First-principles data

formula  space group  case  functional  remark  result
amorphous oxide of In and Ga in the atomic ratio 1:5  -  O atom (bonded to 1 In and 2 Ga at 1.85 to 2.11 Å) (the lower in coupling of 2 such), defect-free quenched configuration #2  LAK on r²SCAN geometries  such values missed their lab check; a learned potential made the glass  ¹⁷O C_Q 4.67 MHz
amorphous oxide of Ga and Zn in the atomic ratio 2:1  -  H atom (of a hydroxyl; nearest O at 1.017 and 1.59 Å; its O has Zn at 1.91 Å (which has 4 O), Zn at 1.95 Å (4 O), Zn at 2.07 Å (4 O)) at interstitial H (charge +1; as a hydroxyl; nearest metals Zn at 2.2 Å, Zn at 2.4 Å, Zn at 2.5 Å, Ga at 2.7 Å and Zn at 2.9 Å)  DFT (r2SCAN)  such values missed their lab check, which had only other elements; a learned potential made the glass  ²H C_Q 0.159 MHz; EFG asymmetry parameter η 0.05
amorphous In-Ga oxide (In:Ga = 1:2)  -  O atom (bonded to 3 Ga; 2.85 Å from the defect) at an O vacancy (charge 0; the missing O was bonded to 4 Ga; nearest metals Ga at 1.8 Å, Ga at 2.1 Å, Ga at 2.3 Å, Ga at 2.3 Å and Ga at 3.2 Å)  LAK on r²SCAN geometries  such values missed their lab check; a learned potential made the glass  ¹⁷O C_Q 6.55 MHz
H loss from cyclo[C(CHCH3)CCHCHCH]* to the surface, giving cyclo[C(CCH3)CCHCHCH]* + H*, on Ni/Si-terminated NiSi(111)  -  -  harmonic transition-state theory on RPBE//rev-vdW-DF2  -  log10 k_fwd (s⁻¹) at 200 °C 4.5; log10 k_fwd (s⁻¹) at 300 °C 6.2; log10 k_fwd (s⁻¹) at 400 °C 7.4; common logarithm of the rate constant of the back reaction in s⁻¹ per site, at 300 °C and unit coverages 5.0
gas-phase reaction BMe2(nBu) → BHMe2 + C4H8  -  C4H8: 1-butene  transition-state theory on r²SCAN-D4//PBE0-D3(BJ)  not checked against measurements; the saddle lies below the separated products  log10 of the first-order rate coefficient at the high-pressure limit, in s⁻¹, at 200 °C -2.6; log10 of the first-order rate coefficient at the high-pressure limit, in s⁻¹, at 300 °C 0.0; log10 of the first-order rate coefficient at the high-pressure limit, in s⁻¹, at 400 °C 1.9
alpha-cristobalite SiO2 (101) surface, single silanol coverage 4.9 /nm²  -  reaction O-SiH(NMe2)2* + OH → O-Si(NMe2)2(OH)* + H (ligand's substitution by a radical; following O-H* + SiH(NMe2)3 → O-SiH(NMe2)2* + HNMe2; the grafted Si is bonded to one O of the surface), in-plane supercell area 1.63 nm²  HSE06-D3(BJ)//r²SCAN+rVV10  not checked against measurements; a higher saddle may lie on the way; depends on whether the radical takes a hydrogen bond  relative energy of the transition state (zero = separated reactants) -1.54 eV; ΔE‡_rev (adsorbed products) 0.07 eV; overall energy barrier including desorption (largest rise from any state to a later one) 0.03 eV
oxygen vacancy in amorphous In–Ga–Zn–O (In:Ga:Zn = 10:1:1)  -  structure 5, 177 atoms per cell  r²SCAN + transition-state theory  a learned potential made the glass; not checked against measurements  effective activation energy of defect diffusion, charge state +2, 100 to 400 °C 1.23 eV; base-10 logarithm of the diffusivity prefactor D0 in cm²/s in the +2 charge state, 100–400 °C -2.9
an extra Tl atom in organosilicate glass (SiCOH) with two methyl groups to three Si  -  charge +1, Fermi level at mid-gap, mean over cells' lowest sites  PBEsol on r²SCAN geometries  not checked against measurements; the glass is a bond-switching model  solution energy referenced to bulk Tl 0.51 eV; solution energy (atomic Tl reference) -1.88 eV
dissociative (e,2e) reaction of gas-phase TeOBr leading to neutral TeO and the Br⁺ ion  -  -  CCSD(T)//ωB97X-D3(BJ)  not checked against measurements  thermodynamic threshold (T = 0 K) 13.67 eV
junction with 11.9 C atoms per nm² sandwiched between (001)-oriented C54 TiSi2 electrodes  -  order: bottom to top, close-packed rows: parallel, axis convention: a < b < c  RPBE  the same calculation in r2SCAN missed its lab check; an idealized interface; the parted faces rebuild; a lower structure may exist  work of separation W_sep at the weakest plane 2.03 J m⁻²
formation of PtH2(PF3)3 from Pt(PF3)3 and H2 by gas-phase oxidative addition  -  -  transition-state theory with Eckart tunneling on r²SCAN-D4//ωB97X-D3(BJ)  the same calculation in ωB97M-V missed its lab check on rates; part of the path wasn't followed, so the barrier may be higher; may be far slower at low pressure  log10 of the bimolecular rate constant in cm³/(molecule·s) at 100 °C (high-pressure limit) -13.6; log10 of the bimolecular rate constant in cm³/(molecule·s) at 200 °C (high-pressure limit) -13.1; log10 of the bimolecular rate constant in cm³/(molecule·s) at 300 °C (high-pressure limit) -12.8; log10 of the bimolecular rate constant in cm³/(molecule·s) at 400 °C (high-pressure limit) -12.5
H3O⁺-mediated Si–O bond hydrolysis in Si(OSiH3)(OH)F–OSiH3 (SiO2 cluster model) in aqueous solution  -  explicit solvation by 3 further H2O, 1 mol dm⁻³ etchant, by an associative mechanism  ωB97M-V/C-PCM//B3LYP-D4  this method missed its lab check; probably too high, as the hydronium must stay beside the bond  ΔG(separated reactants → reactant complex) at 25 °C 41.9 kJ mol⁻¹; ΔG‡(TS1) vs. separated reactants (Si–O formation, 25 °C) 72.2 kJ mol⁻¹; Gibbs free energy of the first intermediate (adduct) relative to the separated reactants at 25 °C 79.4 kJ mol⁻¹; relative Gibbs energy of TS2 (2 H transfers, 25 °C, separated reactants = 0) 92.6 kJ mol⁻¹; G(INT2, adduct) − G(separated reactants) at 25 °C 88.5 kJ mol⁻¹; ΔG‡ for Si-O bond cleavage via TS3 measured from the separated reactants at 25 °C 86.3 kJ mol⁻¹
a Ge dangling bond (backed by two Si and one Ge) near the interface of SiO2 on relaxed Si0.75Ge0.25(001)  -  1.4 Å into the Si0.75Ge0.25 from interface 1  hybrid DFT (HSE06)  one site in one model; this method failed its lab check on Si and SiC  effective Hubbard correlation energy U of the defect at charge 0 0.63 eV
reaction Mo((CH3)3CN)2(CH3NCH2)(N(CH3)2)* → Mo((CH3)3CN)2(N(CH3)2)* + CH3NCH2* on Mo(321)  -  -  rev-vdW-DF2  this method missed its lab check  Ea from the adsorbed reactant 0.55 eV
tetragonal (P42/nmc) HfO2 with Ga on 12.5% of the cation sites and Ta on 12.5% of the cation sites  -  stress-free, one quasi-random Hf24Ga4Ta4O64 cell  DFT (LDA)  the same calculation in r2SCAN+rVV10 missed its lab check; the tetragonal cell is distorted, and is tetragonal only on average; the cell is held, and may deform if free; functionals disagree widely  mean static dielectric constant at fixed strain 35.4; minimum principal static dielectric constant (clamped, constant strain) 18.3; second-largest principal static permittivity at constant strain 36.3; highest principal component of the static clamped-strain permittivity 51.7
monoclinic Ga2O3  -  C substituting for O paired with F substituting for O, energetically preferred configuration in each charge state  DD-r²SCAN  its two charges lie on unlike sites or axes; not checked against measurements  (-/+) transition level above the valence band 3.88 eV; linear pressure coefficient of ε(+1/-1) − E_VBM 15 meV/GPa; shift per unit pressure of the (+1/-1) trap depth measured from the conduction band edge, EC − ET 30 meV/GPa
gaseous AlH(nBu)  -  name: butylhydridoaluminium  r²SCAN-D4//ωB97X-D3(BJ)  -  IE_ad 6.04 eV
Si(100)-(2×1) with two H per dimer, one on each dimer atom  -  reaction Si-H* + Mo(NMe2)4 → Si-NMe2* + MoH(NMe2)3 (Mo(NMe2)4 = tetrakis(dimethylamido)molybdenum), 1.18 nm² surface unit cell, gas-phase pressure of 10 Pa  transition-state theory on r²SCAN+rVV10  this method missed its lab check on sticking probabilities; an electron probably moves on adsorption; from a constrained structure, not a true saddle; with estimated vibrations  base-10 logarithm of the per-site net rate in s⁻¹ at 150 °C, assuming no competing reactions -5.0; base-10 logarithm of the per-site net rate in s⁻¹ at 250 °C, assuming no competing reactions -4.3; base-10 logarithm of the per-site net rate in s⁻¹ at 350 °C, assuming no competing reactions -3.7; base-10 logarithm of the per-site net rate in s⁻¹ at 450 °C, assuming no competing reactions -3.3
wurtzite InN  P6_3mc, no. 186  Ta substituting for In  DD-RSH-CAM  a further charge may be stable; this method missed its lab check  upper limit of the stable charge-state range 2 e; lowest thermodynamically stable charge state 0.00 e
organosilicate glass (SiCOH) with CH2 as a quarter of its bridges (modelled as Si32C16O48H32)  -  reaction Si-C + NH3 → Si-NH2 + H-C of one molecule with one Si-C bond, at one 1.85 Å bond picked as typical, with the attacked Si bonded to 2 O and 2 C, and the leaving C to 2 H and 2 Si at angles of 110°, 110° and 111° to the bond, in the product  r²SCAN+rVV10  the glass is a bond-switching model  Si–C distance (attacked atom to leaving atom) 3.58 Å; Si···N separation of the attacked centre and the guest molecule's N 1.70 Å; separation of the migrating hydrogen from the molecule-derived nitrogen 2.33 Å; distance between the leaving-group carbon and the transferring hydrogen 1.08 Å
gaseous CuF(dmap)  -  name: (1-dimethylamino-2-propoxo)fluorocopper  ωB97M-V without VV10//ωB97X-D3(BJ)  -  μ_tot 5.27 D
the gas-phase dissociative electron attachment e⁻ + GaMe(OSiH3) → GaMe + SiH3O⁻  -  -  r²SCAN-D4//ωB97X-D3(BJ)  not checked against measurements  thermodynamic threshold (T = 0 K) 0.12 eV
amorphous In-Ga-Zn oxide (In:Ga:Zn = 3:1:2)  -  In atom (bonded to 5 O; to 6 O without the defect; 3.42 Å from the defect) at an O vacancy holding two H (charge 0; as two H on metals; the missing O was bonded to 1 In, 1 Ga and 2 Zn; nearest metals Zn at 1.9 Å, Ga at 1.9 Å, Zn at 2.2 Å, In at 2.8 Å and Ga at 3.4 Å)  LAK on r²SCAN geometries  such values missed their lab check, which had only other elements; a learned potential made the glass  ¹¹⁵In quadrupole coupling C_Q (eQV_zz/h) 216 MHz
gas-phase reaction Sr(OiPr)2 → Sr(OH)(OiPr) + propene  -  -  PBE0-D3(BJ)  not checked against measurements  one-step activation enthalpy at 298 K 252.0 kJ mol⁻¹; entropy of activation at 298 K and 1 bar (one step) 0 J/(mol K)